We ran DFT (PBEsol) on rutile-phase TiO<sub>2</sub> containing 2 Al in place of Ti and 1 vacant O site per 8 formula units (lowest-energy configuration found, (101) film coherently strained to MoO<sub>2</sub>, space group P1) (remark: not checked against measurements; the film keeps a shear from its dopants' order) and found that its strain imposed on the film's plane through the basal lattice constant (positive if tensile) is 6.54 % and its strain imposed on the film's plane through lattice constant c (positive if tensile) is -5.91 %.